First-principles data

compound  symmetry  case  method  CBM depth below vacuum [eV]
monoclinic AlBiTe3  P2_1/m  (0 1 0) surface plane, 16.6 Å thin film  PBEsol  4.20
monoclinic AgBr3Mn  C2/m  (0 1 0) surface plane, 12.2 Å thin film  r²SCAN  4.01
Cs4KH5  R-3m  (11-20) surface, 4.3 Å film  PBEsol  0.80
trigonal Pb6Se5Te  P-3m1  (10-10) surface plane, 11.3 Å thin film  MS0  4.06
monoclinic EuKO3Pd  C2/m  (1 0 0) surface plane, 18.9 Å thin film  HSE06  2.14
trigonal F6GaNiTl  P312  (11-20) surface plane, 10.4 Å thin film  r²SCAN  4.20
monoclinic Ba2Cu2HfS5  C2/m  (0 1 0) surface plane, 7.8 Å thin film  HISS  2.45
monoclinic F7SrTa  P2_1/m  (0 1 0) surface plane, 3.6 Å thin film  HSE12s  2.22